Simulation summary

With rev-vdW-DF2, we obtain for the reaction RuCp2* → Ru(Cp)* + (Cp)* on Al-terminated RuAl(100) precovered with 3.1 CH3CH(CH2)CH3 per nm² (1.61 nm² cell) (remark: this method missed its lab check on clean surfaces' barriers; DFT didn't follow the whole path) an E_TS − E_IS, with the adsorbed reactant as initial state of 2.83 eV and an E_TS − E(gas-phase reactant) of 2.20 eV.

Calculations on the loss of one H atom from adsorbed HCHO to the Ru(0001) surface, leaving HCO* and H*, at a PF3 precoverage of 2.9 per nm² (supercell area of 1.02 nm²) with r2SCAN+rVV10//rev-vdW-DF2 (remark: the same calculation in rev-vdW-DF2 missed its lab check on clean surfaces' barriers) yield an E_TS − E_IS, with the adsorbed reactant as initial state of 0.15 eV, a reverse barrier height, E_b,rev, from products at infinite separation on the surface of 0.54 eV and a coverage-induced shift of the transition-state energy from its clean-surface value, both relative to the gas phase of 0.01 eV.

With RPBE//rev-vdW-DF2, we obtain for the reaction Ir(cod)(Cp)* → Ir(cyclo[CCH2CH2CHCHCH2CH2CH])(Cp)* + H* on Ir(111) precovered with 7.4 O per nm² (1.61 nm² cell, cod: 1,5-cyclooctadiene) (remark: the barrier may be too high, as the path starts above the reactants' lowest state; the reactant is unbound in this method, so this means little) an E_TS − E_IS, with the adsorbed reactant as initial state of 1.84 eV.

With RPBE//rev-vdW-DF2, we obtain for the transfer of SiH2 from adsorbed cyclo[CH(SiH2)CHCHCHCH] to the Si-terminated HfSi(210) surface (axes b < c < a) to leave adsorbed cyclopentadienyl an E_TS − E_IS, with the adsorbed reactant as initial state of 0.02 eV.

With r2SCAN+rVV10//rev-vdW-DF2, we obtain for the reaction Al(CH3CH(CH2)CH3)(acac)* → Al(acac)* + CH3CH(CH2)CH3* on Al-terminated Ni2Al3(10-11) (acac: acetylacetonate) (remark: the same calculation in rev-vdW-DF2 missed its lab check) an E_TS − E_IS, with the adsorbed reactant as initial state of 1.19 eV.

Calculations on the reaction Cu(hfac)(vtms)* → Cu(CF3C(O)CC(CF3)O)(vtms)* + H* on Al/Cu-terminated η2-CuAl(001) (axes b < c < a) (hfac: hexafluoroacetylacetonate, vtms: vinyltrimethylsilane, SiC5H12) with RPBE//rev-vdW-DF2 (remark: the barrier may be too low, as DFT didn't follow the whole path; a much lower path may exist; it probably has a faster way to split) yield an E_TS − E_IS, with the adsorbed reactant as initial state of 1.61 eV and an E_TS − E(gas-phase reactant) of 0.35 eV.

Calculations on (CH3)3CN ligand loss, Mo((CH3)3CN)2(N(CH3)2)2(ads) → Mo((CH3)3CN)(N(CH3)2)2(ads) + (CH3)3CN(ads), on Mo(110) with 14.3 Al atoms/nm² preadsorbed (supercell area of 1.75 nm²) with RPBE//rev-vdW-DF2 (remark: the saddle has no imaginary mode on a rigid slab; the reactant is unbound in this method, so this means little) yield an E_TS − E_IS, with the adsorbed reactant as initial state of 0.71 eV.

With r2SCAN+rVV10//rev-vdW-DF2, we obtain for the reaction cod* → cyclo[CH2CH2CHCHCH2CHCHCH]* + H* on Rh(100) (cod: 1,5-cyclooctadiene) (remark: the same calculation in rev-vdW-DF2 missed its lab check) an E_TS − E_IS, with the adsorbed reactant as initial state of 0.08 eV and an E_TS − E(gas-phase reactant) of -2.73 eV.

With optB88-vdW//rev-vdW-DF2, we obtain for the reaction Ni(tmeda)Cl2* → Ni(CH3N(CH3)CH2CHN(CH3)CH3)Cl2* + H* on Ni/Si-terminated NiSi(010) (axes b < a < c) (tmeda: tetramethylethylenediamine) (remark: the same calculation in rev-vdW-DF2 missed its lab check; the surface itself rearranges; the path may rise further; a lower path, on which other bonds change too, may exist; it probably has a faster way to split; only an estimate, as no saddle converged; further bonds break past the saddle) an E_TS − E_IS, with the adsorbed reactant as initial state of 1.48 eV and an E_TS − E(gas-phase reactant) of -1.56 eV.

Calculations on the reaction CH3CCH* → CH3CC* + H* on Co/Si-terminated CoSi2(110) with RPBE//rev-vdW-DF2 yield an E_TS − E_IS, with the adsorbed reactant as initial state of 1.79 eV and an E_TS − E(gas-phase reactant) of 0.09 eV.